| Crystal | Symmetry | Method | Calculated electronic band gap Eg with SOC included [eV] |
|---|---|---|---|
| V2W5 | C2/m, #12 | r²SCAN | 0.00 |
| Ti6MnTe2 | P-62m, #189 | r²SCAN | 0.00 |